DFT results

* Se substituting for Cu at the Σ5 (210)[001] symmetric tilt grain boundary in fcc Cu, one Se atom per 0.14 nm² of boundary, pulled along its normal at 0 K with the lateral lattice held, 30-site bicrystal 3.6 Å across at its narrowest with boundaries 12 Å apart: DFT-PBEsol (remark: not checked against measurements; a rearranged structure's, as it gave way in part first, so it may depend much on the loading steps; less sure, as a step didn't converge; usually a few % past an instability) ideal strength in tension, taken as the highest normal stress 9.8 GPa